hybrid DFT (HSE06) predicts that CdZn2Se2S (space group Cc) has a volume per atom of 23.8 A^3/atom.

PET-OMat-S (machine-learned potential) gives Be1 S4 Zn3 (space group P4̄3m) (-0.8% uniaxial strain parallel to [001]) an E(ε) − E(0) of 0.220 meV atom⁻¹ and an applied uniaxial stress (σ > 0 for tension) of -0.511 GPa.